DFT results

Calculations on the reaction cyclo[CH2CH2CH2CHCH]* → cyclo[CH2CH2CHCHCH]* + H* on Al-terminated RuAl(100) with RPBE//rev-vdW-DF2 (remark: not checked against measurements) yield a reaction energy (each species adsorbed separately) of 0.28 eV.
Calculations on the etch step *Co + *Br → CoBr(g) (the Co is an adatom, and takes Br from the terrace) on Co(0001) bearing 1.2 terrace Br per nm² (0.84 nm² surface cell) with r2SCAN+rVV10 (remark: not checked against measurements; the product is barely a minimum) yield a reaction energy (to the adsorbed products, before desorption) of 0.12 eV.
Calculations on the reaction Ru(EtCp)2 → C14H17Ru* + H* (by C-H scission; Ru(EtCp)2 = bis(ethylcyclopentadienyl)ruthenium) at a full inhibitor layer of benzenethiol (bound by PhSH → C6H5S* + ½ H2; 5.4 per nm²), less one molecule per cell, on bare Cu(111) (1.48 nm² cell) with r2SCAN+rVV10 (remark: not checked against measurements; the inhibitors move aside, over an unknown barrier) yield a reaction energy (from the separated reactants to the adsorbed products) of 1.90 eV.
Calculations on AlH(CH3)2Cl* + Ti(CH3)Cl2* → Al(CH3)2Cl* + TiH(CH3)Cl2* on Al3Ti(110) (Al termination) with optB88-vdW//rev-vdW-DF2 (remark: this method puts whole depositions too far uphill; an adsorbate has partly split) yield a reaction energy (each species adsorbed separately) of -0.24 eV.
With r2SCAN+rVV10//rev-vdW-DF2, we obtain for CoH(PF3)4_ads → Co(PF3)4_ads + H_ads on silicon-terminated CoSi2(111) (remark: this method puts whole depositions too far uphill; the surface itself rearranges) a reaction energy (each species adsorbed separately) of 0.30 eV.
Calculations on conversion of the ring species cyclo[C(CHCH2)CHCHCHCH]* to cyclo[C(CHCH)CHCHCHCH]* with release of H* onto Rh(111) with optB88-vdW//rev-vdW-DF2 (remark: not checked against measurements) yield a reaction energy (each species adsorbed separately) of 0.11 eV.
With RPBE//rev-vdW-DF2, we obtain for IrCl(CO)3(ad) + SiH3(ad) → Ir(CO)3(ad) + SiH3Cl(ad) on IrSi(011) (Si termination, b < a < c) (remark: this method puts whole depositions too far uphill) a reaction energy (each species adsorbed separately) of 0.76 eV.
With RPBE//rev-vdW-DF2, we obtain for the surface reaction RhHCl2(ads) + H(ads) → RhCl2(ads) + H2(ads) on Al/Rh-terminated RhAl(110) (remark: this method puts whole depositions too far uphill) a reaction energy (each species adsorbed separately) of 0.04 eV.
Calculations on the reaction NiCp2* → Ni(Cp)* + (Cp)* on Si-terminated NiSi2(111) with RPBE//rev-vdW-DF2 (remark: this method puts whole depositions too far uphill) yield a reaction energy (each species adsorbed separately) of -1.37 eV.
Calculations on the reaction [C5H4N]* + MoF6 → F* + [C5H4N]MoF5* at a full inhibitor layer of pyridine (bound by pyridine → C5H4N* + ½ H2; 4.7 per nm²) on clean W(110) surface (1.48 nm² supercell) with optB88-vdW//r2SCAN+rVV10 (remark: not checked against measurements) yield a reaction energy (from the separated reactants to the adsorbed products) of -1.03 eV.
With RPBE//rev-vdW-DF2, we obtain for cyclo[CH(SiCl)CHCHCHCH]* → cyclo[CH(Si)CHCHCHCH]* + Cl* on the Si-terminated (110) surface of Mo3Si (remark: not checked against measurements) a reaction energy (each species adsorbed separately) of -0.04 eV.
Calculations on the reaction Si-O + HF → Si-F + H-O of one molecule with one Si-O bond in amorphous SiO2 (at one 1.62 Å bond picked as typical, with the attacked Si bonded to 4 O, and the leaving O to 2 Si at an angle of 128° to the bond) with PBE0-D3(BJ) on r2SCAN+rVV10 geometries (remark: the same calculation in r2SCAN+rVV10 missed its lab check on reaction energies; a learned potential made the glass) yield a reaction energy (from the free gas and the empty glass, negative if favourable) of 0.40 eV.
Calculations on loss of one I atom from adsorbed AlCl2I to the surface, forming AlCl2* and I*, on Al-terminated Al3Ta(110) with RPBE//rev-vdW-DF2 (remark: this method puts whole depositions too far uphill) yield a reaction energy (each species adsorbed separately) of 0.22 eV.
With rev-vdW-DF2, we obtain for SiBr* dissociation to Br* and Si* on the Si-terminated (112) surface of tetragonal WSi2 (remark: not checked against measurements) a reaction energy (each species adsorbed separately) of -0.56 eV.
Calculations on H* + SiBr* → Si* + HBr* on Mo(321) with rev-vdW-DF2 (remark: not checked against measurements) yield a reaction energy (each species adsorbed separately) of 0.54 eV.
Calculations on the reaction SiCl3* → SiCl2* + Cl* on Ru/Si-terminated CsCl-type RuSi(110) with RPBE//rev-vdW-DF2 (remark: not checked against measurements) yield a reaction energy (each species adsorbed separately) of 0.43 eV.